Calculated properties

near-interfacial O_i defect in an a-HfO$_{2}$/a-SiO$_{2}$ stack, 1.8 Å into the amorphous HfO2 from interface 2, bonded to 4 Hf at charge +2, bonded to 2 Hf + 1 Si at charge -2 by TASK (remark: one site in one model; a metastable level in HSE06; includes a wider rearrangement of the stack; the defect moves or rebonds away from this site; not converged with the cell's size; its depth differs with its charge; the same calculation in HSE06 missed its lab check) => thermodynamic transition level ε(-1/-2) relative to the valence band maximum of amorphous HfO$_{2}$ 0.93 eV
oxygen vacancy near the a-HfO$_{2}$/a-Al$_{2}$O$_{3}$ interface, mixed Al/Hf coordination (1 Al, 2 Hf), 0.3 Å inside a-Al$_{2}$O$_{3}$ from interface 2 by r2SCAN (remark: one site in one model; one charge is only metastable; the glass itself may hold the carrier; the defect moves or rebonds away from this site; not converged with the cell's size; a lower structure may be missing; the same calculation in HSE06 missed its lab check) => thermodynamic transition level ε(+2/+1) relative to the valence band maximum of amorphous HfO$_{2}$ 5.33 eV